Simulation summary

Task: estimate the HSE06 hybrid DFT result for a beryllium-on-hafnium substitution (Be$_\text{Hf}$) in monoclinic hafnium(IV) oxide [No. 14] (spin-polarized, total moment 0 μB at charge state 0 and 1 μB at charge state -1, not the lowest-energy structure but a metastable one at charge state 0) (remark: it has rearranged away from the named sites; the same atoms are lower as another defect; one charge is never the lowest (negative U); the host also self-traps holes; such barriers missed their lab check, and real ones can be far lower).
Answer: classical hole-capture energy barrier from the crossing of the configuration-coordinate curves, initial charge -1 0.41 eV

Q: What does DD-r²SCAN give for a boron interstitial defect (B$_\text{i}$) in Si (elemental silicon) (overall spin moment 0 μB when the defect charge is +1, 1 μB when it is 0) (remark: one charge is never the lowest (negative U); the carrier changes its orbital on the way; such barriers missed their lab check, and real ones can be far lower)?
A: The classical hole-capture energy barrier from the crossing of the configuration-coordinate curves, initial charge 0 is 0.09 eV.

Q: What does HISS give for a missing nitrogen atom (v$_\text{N}$) in β-trisilicon tetranitride (3-fold Si-coordinated N site, mean distance 1.74 Å, total magnetic moment 1 μB for q = -2 and 0 μB for q = -3) (remark: a lower electronic state was found; such barriers missed their lab check, and real ones can be far lower)?
A: The classical electron-capture energy barrier from the crossing of the configuration-coordinate curves, initial charge -2 is 0.06 eV and the Marcus barrier for electron capture in charge state -2 is 0.07 eV.

Task: estimate the r2SCAN meta-GGA result for interstitial Pt in alpha-quartz SiO2 [P3221] (net spin 0 μB at charge 0 and 1 μB at charge -1) (remark: one charge is never the lowest (negative U); one vibration describes it poorly; from an extrapolated curve; such barriers missed their lab check, and real ones can be far lower).
Answer: classical electron-capture energy barrier from the crossing of the configuration-coordinate curves, initial charge 0 0.12 eV, Marcus barrier for electron capture in charge state 0 0.09 eV and hole capture barrier from Marcus theory (initial charge state -1) 1.38 eV

Q: What does HISS give for a missing silicon atom (v$_\text{Si}$) in 4H-carborundum [No. 186] (h configuration on the Si sublattice, M(q = 0) = 2 μ_B, M(q = -1) = 3 μ_B, with the q = 0 state metastable) (remark: may be a broken-symmetry spin state; such barriers missed their lab check, and real ones can be far lower)?
A: The classical hole-capture energy barrier from the crossing of the configuration-coordinate curves, initial charge -1 is 2.11 eV and the hole capture barrier from Marcus theory (initial charge state -1) is 2.08 eV.

Q: What does HSE06 hybrid DFT give for a silicon-on-nitrogen substitution (Si$_\text{N}$) in GaN (gallium mononitride) (spin-polarized, total moment 1 μB at charge state +2 and 2 μB at charge state +1, not the lowest-energy structure but a metastable one at charge state +1) (remark: it has rearranged away from the named sites; one charge is never the lowest (negative U); the same atoms are lower as another defect; from an extrapolated curve; such barriers missed their lab check, and real ones can be far lower)?
A: The classical electron-capture energy barrier from the crossing of the configuration-coordinate curves, initial charge +2 is 0.00 eV.